Simulation summary

amorphous Ga2O3, Ga atom (neighbours O at 1.83, 1.83, 1.86 and 1.88 Å; nearest metal Ga at 2.87 Å; 3.99 Å from the defect) at interstitial H (charge 0; as a hydroxyl; nearest metals Ga at 2.1 Å, Ga at 2.5 Å, Ga at 2.6 Å, Ga at 3.0 Å and Ga at 3.0 Å)
functional: HSE06 on r²SCAN geometries
remark: not checked against measurements; a learned potential made the glass; it may ionize in a larger cell; this method's Ga and In couplings were 30 to 70% too small in two measured radicals; the isotropic part lacks core polarization; this form is never the stable one in HSE06
isotropic ⁶⁹Ga hyperfine coupling: 81.0 MHz
principal ⁶⁹Ga hyperfine value (smallest in size): 79.0 MHz
principal ⁶⁹Ga hyperfine value (middle in size): 79.0 MHz
principal ⁶⁹Ga hyperfine value (largest in size): 85.0 MHz

a-InGaZnO₄, Ga atom (neighbours O at 1.83, 1.86, 1.86 and 1.87 Å; nearest metal Zn at 2.81 Å; 2.53 Å from the defect) at interstitial H (charge 0; as H on metal; nearest metals Zn at 2.0 Å, Ga at 2.3 Å, Ga at 2.5 Å, Zn at 2.6 Å and Zn at 2.7 Å)
functional: r²SCAN
remark: a learned potential made the glass; the structure isn't a minimum in HSE06; this method's Ga and In couplings were 30 to 70% too small in two measured radicals; the isotropic part lacks core polarization; this form is never the stable one in HSE06
isotropic ⁶⁹Ga hyperfine coupling: -29.3 MHz
principal ⁶⁹Ga hyperfine value (smallest in size): -28.2 MHz
principal ⁶⁹Ga hyperfine value (middle in size): -29.5 MHz
principal ⁶⁹Ga hyperfine value (largest in size): -30.3 MHz